Calculated properties

Compound; Case; Functional; Remark; Result
monoclinic (P21/c) ZrO2 with Si on 6.25% of the cation sites; clamped to the polar phase's (111) plane at 0% biaxial strain, in its own lowest orientation, one quasi-random Zr30Si2O64 cell; PBEsol; "not checked against measurements; the monoclinic phase is strongly distorted"; "mean static relative permittivity at constant strain 29.1; ε_r,⊥ (static, clamped), long axis ~55° and twofold axis ~55° to the film's normal, normal within its acute angle 24.1; mean high-frequency relative permittivity 5.21; ε_min^S (static, smallest principal value) 18.6; intermediate principal static κ at fixed strain 27.3; maximum principal static dielectric constant, strain-clamped 41.4"
SiH₂I₂(a) → SiH₂I(a) + I(a) on the Mo(321) facet; -; rev-vdW-DF2; "this method missed its lab check; it probably has a faster way to split; no saddle, as the path falls straight to the products; a reactant or product has no intact minimum; further bonds break past the saddle"; apparent barrier along the proposed path, referenced to the gas-phase reactant -4.18 eV
the first transition state in the aqueous cleavage of the Si-Ge bond of Si(GeH3)F2-GeH3 (a cluster model of SiGe) by HF2⁻; "3 further explicit waters, etchant at 1 mol/L, associative path; at this point: Si-F forms"; ωB97M-V/SMD//B3LYP-D4; -; "Si–Ge(leaving group) Wiberg bond index 0.93; intrinsic atomic orbital (IAO) charge on the Si center 1.23 e; leaving-germanium IAO charge 0.18 e; Wiberg bond order (WBO) of the forming silicon–fluorine bond 0.20"
a-In–Ga–Zn–O with cation ratio In:Ga:Zn = 1:1:4; "O atom (neighbours Ga at 1.79 Å (which has 4 O), Zn at 1.93 Å (4 O), Zn at 1.94 Å (4 O); 3.59 Å from the defect) at an O vacancy (charge +2; the missing O was bonded to 1 In, 1 Ga and 2 Zn; nearest metals Ga at 2.0 Å, Zn at 2.1 Å, Zn at 2.6 Å, In at 2.7 Å and Zn at 3.2 Å), convolved with a 1 eV broadening function, energies calibrated on the observed peak of ZnO"; r²SCAN with a full core hole; "such values missed their lab check; a learned potential made the glass; includes a lasting rearrangement of the glass"; "oxygen K-edge photoabsorption onset (defined by σ reaching 0.25 Mb) 532.08 eV; spectral centroid E_c of the oxygen K-edge absorption in the range 528 to 548 eV 538.69 eV; O K-edge XAS peak position (1st of 3 peaks) 533.6 eV; photon energy of O K-edge absorption peak 2 of 3 537.6 eV; O K-edge XANES peak position (peak 3 of 3) 542.9 eV"
gas-phase reaction Si(NMe2)4 → Si(NMe2)3 + NMe2; -; r²SCAN-D4//PBE0-D3(BJ); not checked against measurements; bond-breaking enthalpy at 298 K 373.0 kJ/mol
polar Pca2₁ Hf₀.₅Zr₀.₅O₂ containing Ca on 3.12% of cation sites together with compensating O-site vacancies on 1.56% of O sites; coherent with the (111) plane of the polar phase at -1% biaxial strain, in its own most stable orientation, one SQS supercell (Zr₁₆Hf₁₅CaO₆₃); HSE06 on r²SCAN+rVV10 geometries; not checked against measurements; "highest occupied level relative to that of the polar Pca2_1 film, aligned at the anions 0.00 eV; E_CBM − E_CBM(polar Pca21 film), aligned at the anions 0.00 eV"
transfer of one hydrogen atom from SiH₂N(C(CH₃)(NCH₃))(CH₃)* to the Si-terminated (011) face of RhSi (MnP structure, b < a < c) to leave SiHN(C(CH₃)(NCH₃))(CH₃)*; -; optB88-vdW//rev-vdW-DF2; the same calculation in rev-vdW-DF2 missed its lab check; reaction barrier measured from the adsorbed reactant 0.19 eV
substitutional Cl at the Ni site 2.1 Å below the Al/Ni-terminated NiAl(110) surface; -; BEEF-vdW on rescaled rev-vdW-DF2 geometries; the same calculation in rev-vdW-DF2 missed its lab check on pure metals; "substitution energy with Cl referenced to HCl(g) − ½ H₂(g) and Ni to ferromagnetic bulk Ni 3.80 eV; E_segr from a like site at 4.2 Å depth to this site (negative if exothermic) -0.57 eV"
step in which adsorbed CH₂CHCCH and adsorbed O react to give adsorbed CHCHCCH and adsorbed OH on Ru(101̄5); -; RPBE//rev-vdW-DF2; not checked against measurements; Δ_rE for separately adsorbed species 0.27 eV
amorphous SiO2 with 4.1 Si-CH3 per nm²; "Sn atom (in a molecule with no bond to the surface; bonded to 4 N) of intact adsorbed Sn(NMe2)4, coverage 0.69 per nm²"; r²SCAN on r²SCAN+rVV10 geometries; one small patch, and a learned potential made the glass; "ground-state partial charge on Sn from Bader analysis 2.12 e; Bader charge on core-ionised Sn, counting the hole's positive charge 2.33 e; increase in the adsorbate's Bader electron population with the core hole (an overestimate of the charge transfer) 0.06"
am-HfO₂ with a surface OH concentration of 6.7 per nm²; "O atom (in CH3O3S; bonded to S, and to Hf of the surface; one of 2 alike) of reacted MeSO3H (split into CH3O3S (on Hf) and H (on O)), coverage = 0.84/nm2"; r²SCAN ΔSCF on r²SCAN+rVV10 geometries; "its lab check passed, but had no case like this; one small patch, and a learned potential made the glass; other products may be lower"; "O 1s binding energy (referenced to the vacuum level of the adsorbate-free surface, calibrated to one measured line) 536.27 eV; XPS chemical shift of O 1s from the substrate component 1.92 eV; O 1s CLS in the initial-state approximation, relative to the substrate peak 0.94 eV; relaxation contribution to the O 1s chemical shift with respect to the substrate peak 0.98 eV"
reaction Co(iPr-amd)2* → Co(CH3CH(CH2)NC(CH3)NCH(CH3)CH3)(iPr-amd)* + H* on Co(0001); iPr-amd: N,N'-diisopropylacetamidinate; RPBE//rev-vdW-DF2; "may be bound too weakly, as this method favours another spin; the reactant is unbound in this method, so this means little"; reaction barrier measured from the adsorbed reactant 1.54 eV